{"compound": "Ni2Ta6C3S6", "space_group": "P-3m1, no. 164", "method": "r²SCAN+rVV10", "average volume per atom [Å3/atom]": 14.2}